First-principles data

Calculations on orthorhombic Ni$_{14}$RhZn (Amm2, #38) with r2SCAN yield a volume of 11 A^3/atom.